Q: What does DFT (r2SCAN) give for IrAgPtNiAl₄ (Amm2)?
A: The mean Ag–neighbor distance (12 nearest neighbors) is 2.761 angstrom.

Task: estimate the OFR2 result for Mg₂Cd₄Y₃Ag₃ (Imm2).
Answer: formation energy -0.25 eV atom⁻¹

Task: estimate the DFT (r2SCAN) result for the neutral point defect P_Se in Ti₄C₂PSe (P6̄m2) (32-atom supercell).
Answer: DOS near EF (about ±0.4 eV) 0.430 states/eV per atom

Task: estimate the DFT (r2SCAN) result for the (100) surface of CaTiF₆ (calcium fluorotitanate) (C2/m) (8.2 Å thick).
Answer: surface energy per unit area 0.30 J/m^2

Task: estimate the sX-LDA result for a (112̄0)-oriented AcTlSe₂ surface (R3̄m) (4.5 Å thick).
Answer: ionisation energy 5.10 eV

Q: What does DFT (r2SCAN) give for a (101̄0)-oriented Y₄PdAg₂Ga surface (R3̄m) (4.3 Å thick)?
A: The calculated bandgap energy is 0.00 eV.

Q: What does DFT (r2SCAN) give for the neutral point defect v_O (next to 1 Fe) in Ba₃FeO₄ (R3̄c) (32-atom supercell)?
A: The cell spin magnetic moment is 14 μ_B and the largest on-site spin moment is 3.212 μ_B.

Task: estimate the DFT (r2SCAN) result for HfTi₃Mo₄C₈ (P2/m).
Answer: DOS near EF (about ±0.4 eV) 0.320 states/eV per atom